## gaseous Mo((CH3)3CN)2(N(CH3)2)2
PBE0-D3(BJ) results
shortest Mo-N distance from centre to ligand: 1.740 Å
r_max(Mo–N) between the central atom and its ligands: 1.96 Å
q(Mo) from IAO population analysis, central atom: 1.40 e
QTAIM charge on the central Mo atom: 2.31 e

## gaseous Mo(Me-amd), name: (N,N'-dimethylacetamidinato)molybdenum
ωB97X-D3(BJ) results
distance from the Mo centre to the nearest ligand N atom: 2.058 Å
maximum Mo–N distance (central atom to ligand): 2.363 Å
angle between two Mo–N bonds: 60 °